Calculated properties

At the DFT-r2SCAN level, a (100) slab of CaBe2Ge2-type SrPd2Sb2 (slab thickness = 11.6 Å) shows a WF of 4.03 eV.

At the DFT-r2SCAN level, LiSnS2 (R-3m) shows a DOS within ~0.2 eV of E_F of 0.354 states/eV per atom and an average electron speed at the Fermi level of 4.918 10⁵ m/s.

At the rev-vdW-DF2 level, Mo-site W in H2MoO3Cl2 (Pmn21) (1 out of 4) shows a substitution energy E_sub of -0.44 eV.

At the DFT-HSE06 level, a slab cut parallel to the (100) plane of YAl3O6 (around 10 Å in thickness, indices relative to the ordered structure's axes, outermost Al exchanged for Sc) shows a computed E_g (direct) of 2.173 eV.